Calculations on Ca₆N₃I₂Cl [P3̄m1] with r2SCAN yield a r2SCAN phonon thermal conductivity in the a direction at 300 K from Boltzmann transport theory of 4.96 W m⁻¹ K⁻¹, a κph(300 K) parallel to b from the Peierls–Boltzmann equation at the r²SCAN level of 4.96 W m⁻¹ K⁻¹, a r2SCAN BTE lattice thermal conductivity along c at 300 K of 1.42 W m⁻¹ K⁻¹, a phonon mean free path at which the normalized cumulative κL reaches 0.5 (BTE with r2SCAN, T = 300 K) of 9.3 nm, an isotopically pure average lattice thermal conductivity at 300 K (r2SCAN, BTE) of 3.81 W m⁻¹ K⁻¹ and a four-phonon (4ph) share of scattering among the phonons responsible for heat transport at 300 K from the Peierls–Boltzmann equation in r2SCAN of 7.0 %.